Computed values

TiHfCSb (P6_3mc) by DFT-PBEsol → ρ(300 K) 22.7 μΩ-cm
AgPdSrBa (F-43m) by PET-OMat-S (machine-learned potential) → lowest zone-centre optic mode frequency (negative when imaginary) 50.06 cm⁻¹